Relaxed structures from a DFT study of Ti on Si's site at the Si core of the 90° Shockley partial in SiC (F-43m)

They can include metastable forms and reference structures, such as a clean host or a free molecule. Learned potentials proposed many of the starting structures, and made any amorphous part.

The defect in the dipole's cell (C288Si287Ti, charge +2), relaxed in r2SCAN:
576
Lattice="15.0888 -15.1411 0.0158 16.9147 15.1411 -0.0209 0 0 12.3218" pbc="T T T"
Si 17.449 -12.27 0.015
C 12.054 -10.419 0.012
C 17.392 -10.391 0.009
Si 13.834 -9.781 0.011
C 8.445 -7.883 0.018
C 13.825 -7.887 0.007
Si 15.608 -7.255 0.006
C 15.647 -5.365 0.003
C 20.928 -5.376 0.006
Si 22.702 -4.782 0.022
Si 6.651 -4.652 0.007
C 22.755 -2.899 0.022
C 27.85 -2.919 0.007
Si 2.891 -2.189 0.015
C 2.632 -0.3 0.036
Si 0.809 0.328 0.007
C 16.259 2.209 -0.006
C 27.267 2.155 0.005
Si 29.042 2.826 -0.005
Si 12.775 2.858 -0.006
C 12.833 4.729 0.001
C 18.149 4.738 -0.001
C 23.547 4.684 0.028
Si 25.35 5.326 0.005
Si 14.613 5.362 0
Si 19.951 5.362 0.004
C 9.339 7.239 -0.001
C 14.629 7.242 0.004
C 19.977 7.269 0.002
Si 11.105 7.851 0.018
Si 16.399 7.884 -0.001
Si 21.772 7.904 0.007
C 11.084 9.711 0.047
C 16.37 9.773 -0.005
C 21.77 9.833 -0.004
Si 12.831 10.353 0.005
Si 18.136 10.411 -0.007
C 18.048 12.303 -0.014
Si 14.475 12.906 -0.017
Si 23.541 2.755 0.065
Si 24.526 -2.323 0.17
C 25.058 -0.5 0.607
C 26.592 -0.495 1.316
C 13.054 -12.938 1.547
C 20.024 -10.352 1.541
C 11.133 -7.895 1.55
C 16.492 -7.883 1.546
C 21.774 -7.872 1.542
Si 12.932 -7.263 1.549
Si 18.26 -7.245 1.545
C 12.971 -5.359 1.547
C 18.294 -5.367 1.542
C 7.563 -5.286 1.549
Si 9.39 -4.701 1.53
Si 14.777 -4.735 1.544
Si 20.068 -4.748 1.545
C 20.15 -2.866 1.537
C 9.457 -2.788 1.504
C 14.879 -2.841 1.543
Si 11.334 -2.191 1.528
Si 16.697 -2.207 1.535
C 22.169 -0.38 1.487
C 11.595 -0.297 1.518
C 16.919 -0.32 1.52
Si 13.429 0.329 1.524
Si 18.753 0.313 1.494
Si 30.175 0.311 1.512
Si 8.423 0.526 1.54
C 3.256 2.244 1.536
C 13.607 2.21 1.532
C 18.949 2.201 1.524
C 8.39 2.334 1.526
Si 15.405 2.846 1.532
Si 20.789 2.806 1.531
Si 4.963 2.927 1.535
Si 10.181 2.917 1.543
C 15.481 4.731 1.538
C 20.842 4.713 1.541
C 26.243 4.663 1.539
C 10.2 4.765 1.538
Si 6.684 5.422 1.522
Si 11.978 5.368 1.545
Si 17.269 5.369 1.538
C 17.293 7.262 1.539
C 22.67 7.258 1.549
Si 13.746 7.867 1.546
Si 19.077 7.897 1.54
C 13.717 9.744 1.547
C 19.059 9.799 1.534
Si 15.467 10.393 1.536
Si 20.842 10.446 1.537
C 15.38 12.279 1.523
Si 17.117 12.931 1.524
C 16.896 14.822 1.519
Si 14.811 -12.294 1.552
C 14.738 -10.407 1.55
Si 11.131 -9.812 1.553
Si 16.502 -9.767 1.551
Si 23.546 -7.287 1.552
Si 7.547 -7.235 1.557
C 23.545 -5.443 1.558
Si 25.295 -4.837 1.625
C 3.867 -2.787 1.552
Si 21.926 -2.27 1.552
Si 26.969 -2.331 1.554
Si 5.658 -2.112 1.581
Si 3.501 0.374 1.551
Si 26.267 2.723 1.552
Si 22.652 5.328 1.566
C 11.983 7.23 1.555
C 25.267 -2.996 1.714
C 5.402 -0.236 1.654
C 24.381 2.107 1.656
Si 23.918 0.232 1.868
C 9.073 -0.304 3.016
C 29.284 -0.338 3.011
Si 21.336 0.27 3.015
Si 27.402 0.262 2.963
C 15.716 -12.925 3.09
Si 17.456 -12.277 3.1
C 12.051 -10.427 3.09
C 17.393 -10.397 3.091
Si 13.833 -9.786 3.089
Si 19.141 -9.746 3.091
C 8.443 -7.885 3.096
C 13.826 -7.891 3.087
C 19.13 -7.88 3.086
Si 15.608 -7.257 3.086
Si 20.892 -7.262 3.084
Si 10.243 -7.25 3.091
C 15.648 -5.368 3.082
C 20.904 -5.41 3.085
C 10.269 -5.325 3.086
Si 22.672 -4.841 3.091
Si 12.089 -4.719 3.087
Si 17.434 -4.734 3.082
Si 6.659 -4.649 3.1
C 22.678 -3.017 3.087
C 27.854 -2.905 3.101
C 12.17 -2.811 3.092
C 17.535 -2.847 3.076
C 6.667 -2.671 3.103
Si 2.886 -2.189 3.086
Si 8.601 -2.155 3.059
Si 14.022 -2.202 3.083
Si 19.326 -2.221 3.074
C 2.652 -0.296 3.079
C 14.234 -0.313 3.079
C 19.538 -0.334 3.051
Si 0.831 0.328 3.067
Si 16.076 0.323 3.067
Si 10.844 0.352 3.093
C 10.995 2.23 3.071
C 16.263 2.209 3.069
C 21.651 2.158 3.093
C 27.243 2.161 3.064
C 5.803 2.371 3.09
Si 18.075 2.841 3.067
Si 29.031 2.815 3.061
Si 12.778 2.854 3.078
Si 7.541 2.996 3.078
C 12.836 4.73 3.083
C 18.151 4.735 3.075
C 23.543 4.681 3.127
C 7.567 4.827 3.062
Si 25.35 5.322 3.086
Si 9.338 5.404 3.08
Si 14.614 5.362 3.08
Si 19.952 5.358 3.08
C 14.629 7.242 3.083
C 9.339 7.252 3.081
C 19.978 7.267 3.079
Si 11.109 7.847 3.102
Si 16.399 7.883 3.079
Si 21.773 7.903 3.086
C 11.094 9.697 3.128
C 16.369 9.772 3.075
C 21.771 9.833 3.077
Si 12.831 10.357 3.093
Si 18.134 10.41 3.073
C 18.045 12.302 3.062
Si 14.471 12.915 3.055
Si 23.529 2.756 3.184
Si 24.359 -2.346 3.266
Si 5.999 0.53 3.256
C 23.843 -0.513 3.73
Si 8.093 0.527 4.344
C 22.301 -0.5 4.401
C 26.735 -0.382 4.547
C 13.04 -12.942 4.623
Si 14.805 -12.301 4.63
C 14.734 -10.412 4.63
C 20.023 -10.351 4.642
Si 11.149 -9.791 4.632
Si 16.499 -9.771 4.631
C 11.144 -7.884 4.628
C 16.489 -7.887 4.627
C 21.775 -7.866 4.627
Si 12.938 -7.257 4.625
Si 23.547 -7.276 4.638
Si 7.545 -7.243 4.638
Si 18.257 -7.249 4.626
C 12.977 -5.358 4.621
C 18.289 -5.373 4.623
C 23.547 -5.426 4.643
C 7.555 -5.308 4.636
Si 20.062 -4.761 4.623
Si 9.372 -4.687 4.634
Si 14.78 -4.733 4.621
C 20.136 -2.889 4.618
C 3.819 -2.828 4.624
C 9.411 -2.754 4.641
C 14.885 -2.842 4.616
Si 21.908 -2.326 4.609
Si 26.964 -2.273 4.631
Si 16.698 -2.205 4.614
Si 5.583 -2.149 4.638
C 16.914 -0.318 4.605
Si 13.423 0.337 4.638
Si 18.729 0.317 4.594
Si 30.157 0.308 4.569
C 3.247 2.234 4.631
C 13.623 2.217 4.616
C 18.936 2.205 4.611
C 8.428 2.335 4.579
Si 15.415 2.847 4.613
Si 20.768 2.819 4.618
Si 26.337 2.803 4.637
Si 4.959 2.929 4.639
Si 10.188 2.913 4.612
C 15.486 4.733 4.618
C 20.834 4.72 4.625
C 26.278 4.708 4.621
C 10.21 4.77 4.612
Si 22.644 5.337 4.648
Si 6.686 5.425 4.611
Si 11.982 5.374 4.627
Si 17.271 5.365 4.617
C 11.987 7.236 4.637
C 17.289 7.256 4.618
C 22.664 7.258 4.63
Si 13.75 7.868 4.626
Si 19.071 7.886 4.619
C 13.722 9.741 4.626
C 19.043 9.782 4.613
Si 15.468 10.397 4.614
Si 20.82 10.42 4.615
C 15.379 12.287 4.601
Si 17.12 12.932 4.601
C 16.903 14.825 4.582
Si 25.305 -4.824 4.682
C 25.281 -2.974 4.739
Si 11.301 -2.169 4.65
C 5.168 -0.282 4.709
C 11.561 -0.278 4.681
Si 3.419 0.343 4.652
C 24.554 2.141 4.74
Si 24.988 0.258 4.953
C 7.811 -0.29 6
Si 21.508 0.261 6.044
Si 8.326 -2.152 6.111
Si 19.338 -2.217 6.149
C 19.623 -0.335 6.096
C 29.366 -0.341 6.125
Si 16.085 0.324 6.144
Si 27.568 0.261 6.08
C 21.683 2.159 6.135
Si 7.577 2.957 6.124
C 7.572 4.804 6.138
C 18.039 12.299 6.147
Si 14.477 12.906 6.143
C 15.708 -12.927 6.175
Si 17.449 -12.278 6.178
C 12.054 -10.422 6.172
C 17.391 -10.395 6.174
Si 13.834 -9.783 6.171
Si 19.139 -9.734 6.172
C 8.444 -7.887 6.178
C 13.826 -7.889 6.166
C 19.136 -7.864 6.169
Si 10.244 -7.254 6.168
Si 15.608 -7.255 6.166
Si 20.903 -7.242 6.167
C 15.649 -5.364 6.162
C 20.928 -5.374 6.168
C 10.279 -5.338 6.157
Si 22.702 -4.781 6.182
Si 6.605 -4.706 6.173
Si 12.097 -4.728 6.16
Si 17.435 -4.731 6.161
C 22.755 -2.898 6.183
C 27.851 -2.917 6.167
C 6.533 -2.81 6.17
C 12.199 -2.832 6.155
C 17.539 -2.842 6.155
Si 2.88 -2.198 6.174
Si 14.038 -2.204 6.156
C 2.625 -0.308 6.198
C 14.281 -0.318 6.152
Si 0.809 0.324 6.168
Si 6.044 0.37 6.194
C 16.267 2.211 6.154
C 27.267 2.155 6.166
C 5.87 2.262 6.154
C 11.064 2.343 6.154
Si 18.073 2.844 6.152
Si 23.54 2.754 6.225
Si 29.042 2.824 6.155
Si 12.821 2.9 6.158
C 18.148 4.734 6.159
C 23.546 4.681 6.189
C 12.863 4.762 6.165
Si 25.35 5.324 6.166
Si 9.341 5.398 6.151
Si 14.628 5.379 6.161
Si 19.947 5.354 6.164
C 9.34 7.247 6.159
C 14.637 7.254 6.165
C 19.967 7.253 6.162
Si 11.106 7.856 6.18
Si 16.402 7.888 6.159
Si 21.756 7.883 6.168
C 11.085 9.716 6.207
C 16.368 9.775 6.156
C 21.736 9.789 6.158
Si 12.832 10.356 6.165
Si 18.132 10.408 6.154
Si 24.526 -2.323 6.33
Si 10.903 0.5 6.286
C 25.058 -0.5 6.767
Si 8.8 0.524 7.333
C 26.593 -0.495 7.477
C 9.417 -2.734 7.621
C 22.167 -0.379 7.647
C 8.444 2.332 7.638
C 13.051 -12.938 7.708
Si 14.807 -12.295 7.712
C 14.736 -10.407 7.711
C 20.03 -10.368 7.701
Si 11.131 -9.814 7.713
Si 16.499 -9.766 7.71
C 11.134 -7.898 7.707
C 16.49 -7.882 7.707
C 21.774 -7.875 7.703
Si 12.934 -7.265 7.706
Si 23.546 -7.286 7.712
Si 7.547 -7.241 7.72
Si 18.258 -7.243 7.706
C 12.975 -5.364 7.701
C 18.293 -5.364 7.703
C 23.544 -5.442 7.719
C 7.557 -5.302 7.708
Si 9.376 -4.676 7.673
Si 14.779 -4.735 7.702
Si 20.068 -4.746 7.706
C 20.149 -2.864 7.698
C 3.833 -2.812 7.72
C 14.886 -2.841 7.698
Si 21.926 -2.269 7.712
Si 26.969 -2.33 7.715
Si 5.616 -2.161 7.726
Si 11.346 -2.168 7.678
Si 16.702 -2.204 7.693
C 11.741 -0.309 7.728
C 16.93 -0.317 7.678
Si 13.496 0.326 7.708
Si 18.757 0.313 7.654
Si 30.172 0.31 7.672
Si 3.466 0.352 7.733
C 3.261 2.233 7.702
C 13.637 2.216 7.698
C 18.951 2.201 7.686
Si 26.266 2.723 7.713
Si 20.79 2.805 7.692
Si 4.979 2.908 7.678
Si 15.42 2.85 7.697
Si 10.198 2.958 7.682
C 15.49 4.735 7.701
C 20.842 4.71 7.703
C 26.242 4.663 7.7
C 10.216 4.8 7.7
Si 22.651 5.325 7.728
Si 6.69 5.416 7.676
Si 11.989 5.386 7.703
Si 17.273 5.369 7.7
C 11.99 7.244 7.716
C 17.291 7.259 7.701
C 22.668 7.251 7.71
Si 13.75 7.875 7.707
Si 19.072 7.89 7.701
C 13.718 9.749 7.709
C 19.046 9.788 7.697
Si 15.468 10.395 7.697
Si 20.824 10.426 7.696
C 15.378 12.28 7.686
Si 17.114 12.929 7.686
C 16.89 14.82 7.68
Si 25.295 -4.836 7.786
C 5.355 -0.268 7.782
C 24.38 2.107 7.817
C 25.267 -2.995 7.876
Si 23.918 0.232 8.028
C 9.041 -0.265 9.058
Si 27.401 0.262 9.124
C 17.39 -10.396 9.249
Si 13.831 -9.786 9.249
Si 19.139 -9.748 9.241
C 13.825 -7.891 9.247
C 19.13 -7.881 9.244
Si 15.607 -7.256 9.246
Si 20.893 -7.264 9.244
Si 10.243 -7.248 9.242
C 15.648 -5.367 9.242
C 20.904 -5.411 9.246
C 10.272 -5.322 9.225
Si 12.096 -4.725 9.237
Si 17.434 -4.732 9.242
C 22.677 -3.017 9.249
C 12.188 -2.827 9.233
C 17.535 -2.845 9.237
C 6.662 -2.677 9.247
Si 14.039 -2.202 9.238
Si 19.327 -2.22 9.236
Si 8.598 -2.123 9.19
C 19.539 -0.332 9.215
C 29.282 -0.338 9.173
Si 0.812 0.326 9.232
Si 10.863 0.349 9.214
Si 16.104 0.323 9.237
Si 21.337 0.27 9.178
C 11.001 2.236 9.217
C 16.272 2.21 9.237
C 27.242 2.161 9.226
C 5.838 2.327 9.237
Si 18.08 2.842 9.232
Si 29.03 2.814 9.222
Si 12.784 2.856 9.229
Si 7.579 2.966 9.177
C 12.84 4.732 9.241
C 18.153 4.736 9.238
C 7.573 4.808 9.211
Si 25.351 5.322 9.248
Si 9.34 5.408 9.233
Si 14.617 5.363 9.239
Si 19.954 5.358 9.242
C 14.63 7.243 9.245
C 9.337 7.255 9.244
C 19.978 7.266 9.24
Si 16.399 7.883 9.241
Si 21.773 7.902 9.245
C 16.367 9.771 9.238
C 21.771 9.83 9.237
Si 18.131 10.407 9.235
C 18.038 12.298 9.228
Si 14.47 12.915 9.217
C 15.712 -12.925 9.251
Si 17.451 -12.274 9.252
C 12.05 -10.428 9.251
C 8.445 -7.886 9.259
Si 22.671 -4.842 9.253
Si 6.661 -4.653 9.251
C 27.853 -2.905 9.263
Si 2.875 -2.195 9.253
C 2.621 -0.303 9.253
C 14.294 -0.316 9.255
C 21.652 2.158 9.256
Si 23.529 2.756 9.346
C 23.543 4.682 9.29
Si 11.109 7.85 9.262
C 11.094 9.699 9.29
Si 12.831 10.358 9.255
Si 24.359 -2.347 9.428
Si 5.964 0.497 9.37
C 23.843 -0.513 9.891
Si 8.26 0.542 10.516
C 22.302 -0.5 10.563
C 26.735 -0.382 10.709
Si 30.152 0.308 10.733
C 8.426 2.357 10.725
Si 10.183 2.92 10.747
C 16.895 14.825 10.749
C 13.038 -12.941 10.785
Si 14.803 -12.299 10.79
C 14.733 -10.41 10.791
C 20.024 -10.354 10.785
Si 11.149 -9.79 10.791
Si 16.498 -9.769 10.79
C 11.143 -7.881 10.785
C 16.488 -7.885 10.787
C 21.776 -7.875 10.786
Si 12.938 -7.258 10.786
Si 23.547 -7.278 10.8
Si 7.548 -7.237 10.8
Si 18.256 -7.249 10.784
C 12.977 -5.36 10.78
C 18.288 -5.372 10.784
C 23.546 -5.428 10.806
C 7.567 -5.291 10.792
Si 20.061 -4.761 10.784
Si 25.304 -4.825 10.844
Si 9.391 -4.695 10.773
Si 14.781 -4.735 10.782
C 20.136 -2.889 10.78
C 3.833 -2.822 10.792
C 9.457 -2.776 10.755
C 14.887 -2.844 10.779
Si 21.908 -2.326 10.771
Si 26.963 -2.274 10.793
Si 5.604 -2.155 10.766
Si 11.335 -2.197 10.776
Si 16.701 -2.205 10.778
C 5.124 -0.309 10.764
C 11.586 -0.305 10.79
C 16.926 -0.318 10.779
Si 13.443 0.33 10.783
Si 18.735 0.317 10.762
Si 3.39 0.362 10.812
C 3.247 2.243 10.781
C 13.609 2.21 10.778
C 18.939 2.207 10.776
Si 15.41 2.845 10.776
Si 20.77 2.821 10.781
Si 26.337 2.803 10.799
Si 4.961 2.929 10.778
C 15.482 4.73 10.78
C 20.836 4.724 10.787
C 26.278 4.708 10.784
C 10.211 4.771 10.77
Si 22.646 5.341 10.811
Si 6.689 5.414 10.758
Si 11.98 5.372 10.782
Si 17.27 5.366 10.779
C 11.987 7.232 10.798
C 17.291 7.257 10.78
C 22.668 7.265 10.792
Si 13.749 7.866 10.786
Si 19.074 7.889 10.78
C 13.721 9.739 10.788
C 19.05 9.787 10.775
Si 15.467 10.395 10.777
Si 20.829 10.426 10.775
C 15.378 12.285 10.764
Si 17.117 12.932 10.765
C 25.281 -2.975 10.9
C 24.555 2.141 10.902
Si 24.988 0.258 11.115
C 8.739 -0.236 12.218
Ti 6.276 0.344 12.218
Si 21.51 0.261 12.207
Si 27.567 0.261 12.243
C 15.71 -12.924 12.333
Si 19.141 -9.733 12.327
C 19.137 -7.865 12.325
Si 10.247 -7.255 12.327
Si 20.904 -7.245 12.325
C 10.282 -5.341 12.316
Si 12.1 -4.732 12.321
Si 17.434 -4.732 12.323
C 12.199 -2.834 12.316
C 17.538 -2.844 12.319
C 6.643 -2.658 12.32
Si 8.552 -2.163 12.287
Si 14.038 -2.209 12.318
Si 19.338 -2.218 12.312
C 14.261 -0.321 12.317
C 19.626 -0.336 12.261
C 29.364 -0.342 12.288
Si 16.078 0.321 12.31
Si 10.813 0.401 12.306
C 21.684 2.16 12.297
C 5.837 2.306 12.305
C 10.97 2.252 12.309
Si 18.071 2.845 12.314
Si 7.563 2.964 12.277
C 7.57 4.803 12.302
Si 9.341 5.391 12.311
